Computed values

According to r2SCAN+rVV10, K6EuBr8 (space group Fm-3m) has a band centre from the valence band top (filled shells, Br 4p) of -4.48 eV.
According to r2SCAN, Mg4Pt3Au (space group P4/mmm) has a mean Bader charge (Mg) of 1.62 e, a mean Bader charge (Pt) of -1.70 e and a mean Bader charge (Au) of -1.38 e.
According to r2SCAN, LaScO3 (lanthanum scandium oxide) (space group R-3c) has a density of 5.79 g/cm³. Experiment gives LaScO3 (perovskite, Pnma) a density of 5.786 g/cm³ (from unit-cell volume).
According to r2SCAN+rVV10, Sr5In2Bi6 (space group Pbam) has a field gradient Vzz (In) of 7.47 ×10²¹ V/m², a field gradient's asymmetry (In) of 0.13, a quadrupole coupling size (In) of 140 MHz and a highest NQR line (In) of 23.2 MHz.
At the r2SCAN+rVV10 level, Bi2Cu2ScO4S2 (space group I4/mmm) shows an electrons per atom (filled shells, Bi 6s) of 1.7, a band centre from the Fermi level (filled shells, Bi 6s) of -9.17 eV, an electrons per atom (filled shells, Bi 6p) of 1.5, a band centre from the Fermi level (filled shells, Bi 6p) of -4.51 eV, an electrons per atom (filled shells, Cu 3d) of 9.6 and a band centre from the Fermi level (filled shells, Cu 3d) of -2.50 eV.
According to r2SCAN, Sr9Pb3N2 (space group P-3m1) has a plasma frequency of 1.92 eV, a rms Fermi velocity of 3.11 ×10⁵ m/s, a resistivity times mean free path of 46.9 ×10⁻¹⁶ Ω m², a lowest plasma frequency of 1.79 eV, a highest plasma frequency of 1.98 eV and a resistivity times mean free path along best axis of 43.7 ×10⁻¹⁶ Ω m².
At the r2SCAN+rVV10 level, Sr3ZnGa (space group Cmcm) shows an electrons per atom (filled shells, Zn 3d) of 10, a band centre from the Fermi level (filled shells, Zn 3d) of -7.25 eV, an electrons per atom (filled shells, Ga 4s) of 1.7, a band centre from the Fermi level (filled shells, Ga 4s) of -5.60 eV, an electrons per atom (filled shells, Ga 4p) of 3.4 and a band centre from the Fermi level (filled shells, Ga 4p) of -0.94 eV.
At the r2SCAN+rVV10 level, C4H6Cl4N2Te (space group P-1) shows a computed band gap of 3.52 eV.
According to r2SCAN, RaSiH6 (space group R-3m) has a nearest neighbours (Si–H) of 1.60 Å and a nearest neighbours (Ra–H) of 2.75 Å.
According to r2SCAN, Zr4C2P (space group Cmcm) has a nearest neighbours (Zr–C) of 2.27 Å and a nearest neighbours (Zr–P) of 2.58 Å.
At the r2SCAN level, Y3Pt4In4 (space group Immm) shows an electrons per atom (filled shells, Y 4d) of 2.0, a band centre from the Fermi level (filled shells, Y 4d) of -2.69 eV, an electrons per atom (filled shells, Pt 5d) of 9.0, a band centre from the Fermi level (filled shells, Pt 5d) of -3.42 eV, an electrons per atom (filled shells, In 5s) of 1.1 and a band centre from the Fermi level (filled shells, In 5s) of -6.06 eV.
According to r2SCAN, La3AuSiS7 (space group P63) has a hole mass (in the ab plane) of 26 m_e and a hole mass (along c) of 0.30 m_e.
At the r2SCAN+rVV10 level, BiSb3 (space group Pmm2) shows an interband ε2 (0.5 eV) of 126, an interband ε2 (0.75 eV) of 83, an interband ε2 (1 eV) of 73, an interband ε2 (1.25 eV) of 55, an interband ε2 (1.5 eV) of 48 and an interband ε2 (2 eV) of 46.
According to r2SCAN, Zr4PtC2 (space group Cmcm) has a wavelength (dip in reflectance) of 460 nm and a reflectance (dip in reflectance) of 36 %.
At the r2SCAN level, Cu(AsF6)F (space group Imma) shows a bulk modulus of 19 GPa.
According to r2SCAN, Ti4Mo2Al3C3 (space group C2/c) has a formation energy of -0.66 eV/atom.